DFT results

Task: estimate the r2SCAN+rVV10 result for the band of the O-H stretch of weakly hydrogen-bonded OH bonded to two Zn (the higher in wavenumber of 2 such; one mode per cell) at the reacting site before the step O-MoO2Cl* + H2O → O-MoO2(OH)* + HCl (earlier: MoO2Cl2 binds at O-H and loses Cl as HCl) on amorphous InGaZnO4 with 6.9 OH per nm² (1.2 nm² cell) (remark: such values missed their lab check in r2SCAN+rVV10; one small patch, and a learned potential made the glass; rough for a hydrogen-bonded group).
Answer: fundamental frequency in the Morse oscillator model 3530 cm^-1

Task: estimate the r2SCAN+rVV10 result for the reaction P2(g) → P2* (adsorption of a growth species) on clean AlAs(110) (1.36 nm² cell) (remark: its k-points omit Γ, so the gap may be too wide).
Answer: highest occupied state of the slab prior to adsorption, with respect to vacuum -5.81 eV, lowest empty level of the slab prior to adsorption, with respect to the vacuum level -3.96 eV, E$_{HOMO}$ − E$_{vac}$ of the slab with the molecule adsorbed -5.69 eV and lowest unoccupied level of the slab with the molecule adsorbed, relative to vacuum -4.10 eV

Task: estimate the r2SCAN-D4/SMD//B3LYP-D4 result for the Si-Si bond-breaking attack of HF$_{2}$⁻(aq) on the Si(SiH$_{3}$)F$_{2}$-SiH$_{3}$ cluster model of silicon (2 additional explicit H₂O, etchant at 1 mol L⁻¹, associative reaction path) (remark: this method missed its lab check).
Answer: complexation free energy at 25 °C (reactant complex minus separated reactants) 19.7 kJ/mol, relative free energy ΔG of the adduct IM1 at 25 °C (separated reactants taken as zero) -1.8 kJ/mol, G(TS2) − G(separated reactants) for the Si–Si bond-breaking step at 25 °C 55.8 kJ/mol, Gibbs free energy of the second intermediate (bond cleaved, new group on the central atom) relative to the separated reactants at 25 °C 51.0 kJ/mol and free energy of the product complex with respect to the isolated reactants at 25 °C -132.6 kJ/mol

Q: What does BEEF-vdW on rescaled rev-vdW-DF2 geometries give for outward diffusion of Cl at the Si-terminated C49-TiSi2(021) surface (axes a < c < b, 1.2 Cl atoms/nm², from its most stable site up to 2.37 Å deep to that on the surface) (remark: not checked against measurements; the real surface would probably be partly covered by its own adatoms; metastable, as a structure with a displaced host atom lies over 1 eV lower; the saddle leads to a state with a displaced host atom; not the effective barrier, as the route passes a lower minimum that would trap the atom)?
A: The saddle-point energy relative to the initial site, ZPE not included is 0.03 eV.

Task: estimate the HSE06 result for near-interface oxygen vacancy in a-La$_{2}$O$_{3}$/a-SiO$_{2}$ (5.8 Å from interface 2 in a-La$_{2}$O$_{3}$, coordinated by 3 La) (remark: one site in one model).
Answer: spin-only total magnetic moment of the supercell, charge state 0 0.00 μB, shortest La···La separation across the vacancy, charge state 0 3.60 Å and max. Hirshfeld spin per atom (La, q = 0) -0.20 μB

Q: What does rev-vdW-DF2//r2SCAN+rVV10 give for acetylacetone (enol) adsorbed on bare zinc-blende ZnS(110) (non-dissociative adsorption, θ = 0.82 nm⁻²) (remark: the same calculation in r2SCAN+rVV10 missed its lab check)?
A: The E$_{ads}$ (negative for stable adsorption) is -0.87 eV.

Task: estimate the r2SCAN + T-matrix and Boltzmann transport result for the point defect $\mathrm{Mg_{i}}$ in 2H-aluminum nitride (1 × 10²⁰ neutral defects per cubic centimeter) (remark: this method missed its lab check).
Answer: mean phonon relaxation rate due to defect scattering at 2 THz 1.2 ns⁻¹, mean phonon relaxation rate due to defect scattering at 3 THz 9.6 ns⁻¹, mean phonon relaxation rate due to defect scattering at 4 THz 130 ns⁻¹, mean phonon relaxation rate due to defect scattering at 6 THz 240 ns⁻¹, mean phonon relaxation rate due to defect scattering at 8 THz 210 ns⁻¹ and mean phonon relaxation rate due to defect scattering at 12 THz 240 ns⁻¹

Task: estimate the harmonic transition-state theory on optB88-vdW//rev-vdW-DF2 result for the reaction Hf(MeCp)2(NH)* + H* → Hf(MeCp)(NH)* + MeCpH* on Hf/N-terminated HfN(100) (MeCpH: 1-methylcyclopentadiene) (remark: the same calculation in rev-vdW-DF2 missed its lab check on barriers; the barrier may be far too high, as the path may not begin at the reactant's lowest pose; only an estimate, as no saddle converged).
Answer: 300 °C reverse rate constant per site at unit coverages, log10(k/s⁻¹) 4.4

Task: estimate the ωB97M-V/SMD//B3LYP-D4 result for Si cluster model Si(SiH$_{3}$)$_{3}$-H undergoing Si-H oxidation by HOCl in water (etchant conc. 1 M, single-step oxidation, 3 added explicit H₂O) (remark: this method missed its lab check).
Answer: electronic energy of the transition state relative to the separated reactants (Si-O forms, H-O forms, Si-H breaks, O-Cl breaks and H transfer) 97.0 kJ/mol

Task: estimate the r2SCAN result for B_Hf in a-Hf$_{41}$Si$_{11}$N$_{48}$ (unweighted average over sites) (remark: a learned potential made the glass).
Answer: net atomic charge of B from Bader analysis 1.40 e, V$_{B}$(B) 5.5 Å3, magnetic moment of the boron atom, m(B) 0 μB and d$_{NN}$ of B 1.46 Å

Q: What does RPBE//r2SCAN+rVV10 give for the etch step (*O)3Si(OH) + HF(g) + H2O(g) → (*O)2SiF(OH) + *OH + H2O(g) (HF breaking the Si-O back bond, with H2O as the proton's relay) on α-quartz SiO$_{2}$ (10$\bar{1}$0) slab, vicinal silanol coverage 7.6 nm⁻² (1.31 nm² slab model) (remark: r2SCAN+rVV10 missed its lab check on barriers; a higher saddle may lie on the way)?
A: The activation energy E$_{a}$ with respect to the adsorbed reactant state is 2.53 eV, the TS energy relative to isolated reactants is 1.94 eV and the reverse activation energy relative to the adsorbed products is 0.97 eV.

Q: What does HSE06 give for the point defect $\mathrm{Re_{Ga}}$ in wurtzite gallium nitride (space group P6$_{3}$mc, hexagonal) (charge +1, spin 1/2, about Cs symmetry, nucleus: Ga with 4 N at 1.93 to 1.97 Å, 3.15 Å from the atom with the most spin) (remark: the sign means little, as η is near 1)?
A: The ⁶⁹Ga quadrupole coupling constant is 9.57 MHz and the η$_{EFG}$ is 0.93.